According to r2SCAN+U, CaLaFe2O6 [Pmn2_1, #31] has a mean Bader charge (Ca) of 1.62 e, a mean Bader charge (La) of 2.17 e, a mean Bader charge (Fe) of 1.95 e and a mean Bader charge (O) of -1.28 e.
According to r2SCAN+U, MgCrSi4O10 [P4/ncc] has a mean Bader charge (Mg) of 1.79 e, a mean Bader charge (Cr) of 1.48 e, a mean Bader charge (Si) of 3.35 e and a mean Bader charge (O) of -1.67 e.
At the r2SCAN+U level, NaMgNiAtO6 [P312, #149] shows a mean Bader charge (Na) of 0.91 e, a mean Bader charge (Mg) of 1.74 e, a mean Bader charge (Ni) of 1.34 e, a mean Bader charge (At) of 3.24 e and a mean Bader charge (O) of -1.21 e.
According to r2SCAN, hexagonal Be3N2 has a mean Bader charge (Be) of 1.73 e and a mean Bader charge (N) of -2.59 e.
At the r2SCAN+rVV10 level, ordered Rb0.5Li0.5LaTe2 [Cmcm, #63] shows a mean Bader charge (Rb) of 0.80 e, a mean Bader charge (Li) of 0.87 e, a mean Bader charge (La) of 1.75 e and a mean Bader charge (Te) of -1.29 e.
According to r2SCAN+rVV10, Rb2KUSe4 [P2/m, #10] has a mean Bader charge (Rb) of 0.79 e, a mean Bader charge (K) of 0.78 e, a mean Bader charge (U) of 2.02 e and a mean Bader charge (Se) of -1.10 e.
At the r2SCAN level, NiRh2Sn4 [C2/m, #12] shows a mean Bader charge (Ni) of -0.34 e, a mean Bader charge (Rh) of -0.77 e and a mean Bader charge (Sn) of 0.47 e.
At the r2SCAN level, La2Ru2Cu [Immm, #71] shows a mean Bader charge (La) of 1.23 e, a mean Bader charge (Ru) of -1.03 e and a mean Bader charge (Cu) of -0.39 e.
At the r2SCAN+rVV10 level, C10H20N4O4S [P-1, #2] shows a mean Bader charge (C) of 0.61 e, a mean Bader charge (H) of 0.22 e, a mean Bader charge (O) of -1.27 e, a mean Bader charge (N) of -1.33 e and a mean Bader charge (S) of -0.04 e.
According to r2SCAN, MnFe2 [C2/m] has a mean Bader charge (Mn) of 0.19 e and a mean Bader charge (Fe) of -0.10 e.
According to r2SCAN+rVV10, C11H16N2O2S [P-1, #2] has a mean Bader charge (C) of 0.13 e, a mean Bader charge (H) of 0.05 e, a mean Bader charge (O) of -1.40 e, a mean Bader charge (N) of -1.29 e and a mean Bader charge (S) of 3.14 e.
At the r2SCAN level, Mg4MnPd15 [P4/mmm, #123] shows a mean Bader charge (Mg) of 1.62 e, a mean Bader charge (Mn) of 0.99 e and a mean Bader charge (Pd) of -0.50 e.
At the r2SCAN level, YAgAu [I4mm, #107] shows a mean Bader charge (Y) of 1.75 e, a mean Bader charge (Ag) of -0.56 e and a mean Bader charge (Au) of -1.18 e.
According to r2SCAN+rVV10, Cs3SbS4 [Pnma, #62] has a mean Bader charge (Cs) of 0.82 e, a mean Bader charge (Sb) of 1.64 e and a mean Bader charge (S) of -1.02 e.
According to r2SCAN, MgIrCuZn [Pmmm] has a mean Bader charge (Mg) of 1.61 e, a mean Bader charge (Ir) of -1.42 e, a mean Bader charge (Cu) of -0.30 e and a mean Bader charge (Zn) of 0.11 e.
At the r2SCAN level, ordered W0.625Mo0.375 [P4/mmm, #123] shows a mean Bader charge (W) of -0.05 e and a mean Bader charge (Mo) of 0.08 e.